| Crystal | Symmetry | System | Theory | Result |
|---|---|---|---|---|
| Zr18N | P-3m1, No. 164 | ISPIN = 1 | DFT (r2SCAN) | volume 22 Å³/atom |
| Mn3CrS6 | R-3, No. 148 | - | DFT (r2SCAN) | formation energy -0.9 eV/atom |
| Ru2Ir | I4/mmm, No. 139 | - | DFT (r2SCAN) | formation energy 0.0 eV/atom |
| Hg4Te2SeS | I-42m | - | r²SCAN+rVV10 | magnetic moment 0.0 μB/atom |